{"compound": "Hf7C2N5", "space_group": "I4/mmm", "system": "Ti substituting for Hf (site 3 of 4), 14.3% Ti", "method": "r2SCAN", "density of states within about 0.4 eV of the Fermi level [states/eV per atom]": 0.258}
{"compound": "Ta12RhAuSb2", "space_group": "Pmm2", "method": "SevenNet-l3i5 (machine-learned potential)", "bulk modulus [GPa]": 196}
{"compound": "IrPtSi", "space_group": "F-43m", "system": "As substituting for Si, 1 in 8", "method": "HSE06", "density of states within about 0.4 eV of the Fermi level [states/eV per atom]": 0.245}
{"compound": "BeAg2SnS4", "space_group": "I-4", "system": "(100) face, 5.6 Å thick film", "method": "r2SCAN+D3(BJ)", "remark": "doubtful: it includes the strain energy of another functional's geometry", "surface energy [J/m2]": 0.8}
{"compound": "orthorhombic CaZrO3", "space_group": "Pnma", "system": "(001) surface, 8.3 Å film", "method": "vdW-DF2", "remark": "doubtful: it includes the strain energy of another functional's geometry", "surface energy [J/m2]": 1.2}
{"compound": "LaRhPdP2", "system": "(100) thin film, roughly 8 angstroms thick, using the ordered phase's crystallographic axes", "method": "vdW-DF3-opt2", "work function [eV]": 4.3}
{"compound": "Ga4Al2P3Sb3", "space_group": "Pm", "system": "neutral Al-on-Ga antisite (next to 3 P and 1 Sb), 24-atom cell, from the pure elements", "method": "rev-vdW-DF2", "remark": "doubtful: it includes the strain energy of another functional's geometry", "formation energy [eV]": -0.4}
{"compound": "La6RuIr2Rh", "space_group": "R3", "system": "point defect V_Ir× (next to 6 La and 1 Rh), 30-atom host supercell, chemical potentials taken from the elemental phases", "method": "r2SCAN", "formation energy [eV]": 1.4}
{"compound": "Y3ZnN", "space_group": "Pnma", "system": "point defect Cu_Zn, 1 of 8 replaced", "method": "PBEsol", "remark": "doubtful: the average over energy may be far from the value at the Fermi level itself, and can even change the other way", "density of states within about 0.4 eV of the Fermi level [states/eV per atom]": 0.460}
{"compound": "AlSCl", "space_group": "P3m1", "system": "nanosheet, 3 layers thick", "method": "LDA", "cleavage energy [J/m2]": 0.3}
{"compound": "WHfTe4", "space_group": "Cm", "method": "rVV10", "volume [Å³/atom]": 28}
{"compound": "ZrTa2C3", "space_group": "C2/c", "system": "point defect V_Ta× (site 1 of 2), periodic cell with 36 atoms", "method": "r2SCAN", "mean outward shift of the defect site's first shell of neighbours [Å]": 0.091, "largest shift of a host atom [Å]": 0.124}
{"compound": "MnC2O6", "space_group": "R-3", "system": "nanosheet, 4 layers thick", "method": "rVV10", "mean electron effective mass [m_e]": 1.16}
{"compound": "TiNiSi-type TiPtGe", "method": "r2SCAN", "formation energy [eV/atom]": -0.8}
{"compound": "Ge", "system": "point defect Li_Ge, x_Li = 1.85%", "method": "HSE06", "calculated widest gap near the Fermi level [eV]": 0.251, "calculated gap between filled and empty levels [eV]": 0.000}
{"compound": "Cs2PbBrI3", "space_group": "Immm", "system": "(010) face, 9.3 Å thick film", "method": "HSE06", "ionization energy [eV]": 5.9}
{"compound": "MoPt3Cu2", "space_group": "P4/mmm", "system": "(101) face, 10.7 Å thick film", "method": "HISS", "remark": "doubtful: it includes the strain energy of another functional's geometry", "surface energy [J/m2]": 2.2}
{"compound": "La3Y3P2As4", "space_group": "C2", "method": "r2SCAN", "mean distance from La to its 6 nearest neighbours [Å]": 3.023, "mean distance from Y to its 6 nearest neighbours [Å]": 2.949}
{"compound": "Hf4SnSe9Te", "space_group": "Cm", "method": "r2SCAN+D3(BJ)", "calculated widest gap near the Fermi level [eV]": 0.208, "calculated gap between filled and empty levels [eV]": 0.208}
{"compound": "TaCrGe", "system": "(10-10) thin film, ~12 Å thick, indexed on the ordered crystal's axes, outermost Ta replaced by Zr", "method": "PBEsol+DMFT", "calculated band gap [eV]": 0.0}
{"compound": "Ga2Al3Sb5", "space_group": "I-4m2", "system": "point defect V_Sb× (next to 4 Ga), periodic cell with 30 atoms", "method": "HSE06", "calculated widest gap near the Fermi level [eV]": 0.343, "calculated gap between filled and empty levels [eV]": 0.000}
{"compound": "Mg4Rh7As6", "space_group": "Im-3m", "system": "point defect V_Rh× (4-fold site), 34-atom host supercell, chemical potentials taken from the elemental phases", "method": "OFR2", "remark": "doubtful: it includes the strain energy of another functional's geometry", "formation energy [eV]": 1.3}
{"compound": "Cd3ZnSe2Te2", "space_group": "Pm", "system": "point defect I_Se (next to 3 Cd and 1 Zn), 1 of 8 replaced", "method": "r2SCAN", "substitution energy [eV]": 1.4}
{"compound": "In2AlAs2Sb", "space_group": "I-4m2", "system": "(100) surface, 8.6 Å film", "method": "r2SCAN", "electron affinity [eV]": 3.9}
{"compound": "LaAgSe2O8", "space_group": "P-3m1", "method": "PBEsol", "median energy of the optical transitions [eV]": 7.820}
{"compound": "In7AlAs8", "space_group": "R3m", "system": "point defect V_As× (site 7 of 8), 48-atom host supercell, chemical potentials taken from the elemental phases", "method": "PBEsol", "formation energy [eV]": 2.4}
{"compound": "rutile TiO2", "space_group": "P42/mnm", "system": "(110) face, 9.8 Å thick film", "lab value": "TiO2 (rutile, P42/mnm): mean surface energy = 2.2 J/m² (anhydrous surface)", "method": "SCAN", "remark": "doubtful: it includes the strain energy of another functional's geometry", "surface energy [J/m2]": 1.0}
{"compound": "Lu2O3", "space_group": "R-3c", "system": "(0001) face, 7.4 Å thick film", "lab value": "Lu2O3 (Ia-3): electron affinity = 2 eV", "method": "r2SCAN", "electron affinity [eV]": 1.2}
{"compound": "KRbReBr6", "space_group": "F-43m", "method": "LDA (VWN)", "remark": "not the ground state", "net magnetic moment [μB/atom]": 0.3}
{"compound": "L10 NiFe", "system": "point defect Bi_Fe, 1 of 16 replaced", "method": "PET-OMat-S (machine-learned potential)", "substitution energy [eV]": 1.8}
{"compound": "HfFe2Ni3", "space_group": "Imm2", "method": "rVV10", "remark": "doubtful: it includes the strain energy of another functional's geometry", "formation energy [eV/atom]": -0.2}
{"compound": "trirutile-type NiSb2O6", "system": "(100) face, 7.0 Å thick film", "method": "HSE06", "mean distance to the nearest neighbour [Å]": 1.940, "distance between the film's outermost nuclei [Å]": 6.797, "shortest distance between two atoms [Å]": 1.858}